First-principles data

| compound | case | theory | remark | result |
|---|---|---|---|---|
| melt-quenched amorphous InGaZnO₄ (quench rate 3 K/ps) | O atom (bonded to 1 Ga and 2 Zn; 3.61 Å from the defect) at an O vacancy (charge +2; the missing O was bonded to 3 In and 1 Zn; nearest metals In at 2.2 Å, In at 2.3 Å, In at 2.6 Å, Zn at 2.7 Å and Ga at 3.1 Å) | LAK on r2SCAN geometries | such values missed their lab check; a learned potential made the glass | NQCC C_Q for ¹⁷O 4.73 MHz |
| a-In-Zn-O (cation ratio In:Zn = 1:1) | O atom (bonded to 3 In and 1 Zn; 2.62 Å from the defect) at interstitial H (charge -1; as H on metal; nearest metals In at 1.8 Å, Zn at 1.9 Å, In at 2.5 Å, In at 2.8 Å and Zn at 2.8 Å) | r2SCAN | such values missed their lab check; a learned potential made the glass; usually not the lowest form at this charge | NQCC C_Q for ¹⁷O 2.43 MHz; asymmetry parameter of the nuclear quadrupole interaction 0.77 |